First-principles data

chlorinated monoclinic HfO2(-111), with 2.3 terminal Cl and 6.9 bridging Cl per nm², one impact of a neutral 25 eV Ar atom, incident along the normal, on a line that passes 0.48 Å from Cl 1.1 Å above the top and 1.72 Å from Hf 0.6 Å below the top, slab at 0 K
functional: r2SCAN molecular dynamics
remark: not checked against measurements; one trajectory, not a mean
outgoing kinetic energy of the scattered argon projectile: 1.69 eV
retained energy fraction of reflected Ar: 6.8 %
outgoing angle of the reflected argon atom with respect to the surface normal: 11 degrees
scattering angle of reflected Ar relative to the incident direction: 169 degrees